{"compound": "Pd2LiBi", "space_group": "Fm-3m", "method": "DFT-PBEsol", "remark": "without LO-TO splitting", "highest Γ-point phonon frequency [1/cm]": 306}
{"compound": "PdPtSe2S2", "system": "atomically thin sheet", "method": "DFT-PBEsol", "lowest optical phonon frequency at Γ (imaginary shown as negative) [1/cm]": 92.34}
{"compound": "corundum-type In2O3", "system": "at 2 GPa", "method": "PBE+D3(BJ)", "computed lowest direct band-gap energy E_dir [eV]": 1.319, "observed": "In2O3 (Ia-3): optical gap = 3.75 eV (undoped)"}
{"compound": "KBiVO4", "space_group": "R-3", "method": "PBE+U", "unit-cell edge length a [Å]": 5.403, "cell parameter along the c axis [Å]": 31.24}